First-principles data

compound  space group  case  functional  remark  result
Bi3InO6  Cmc21  (130) surface  band alignment in G0W0 (on r2SCAN's bands)  about 0.8 eV more on a face of like energy  IP (G0W0, most stable surface) 6.29 eV; electron affinity χ at the G_0W_0 level 2.97 eV
Lu7Y8InO16(O2)8  Cm  -  r²SCAN  -  ΔH_f -3.09 eV per atom
Zr2CoCuGe2  P3m1  (10-12) surface, no spin  r2SCAN+rVV10  -  specific surface energy 2.15 J/m^2
SrNi3B  P6/mmm  -  r²SCAN  -  density 5.73 g/cm3; formation energy ΔE_cp relative to the most competing phases 176 meV per atom; cohesive energy E_c 4.45 eV per atom; D(E_F) 0.41 per eV per atom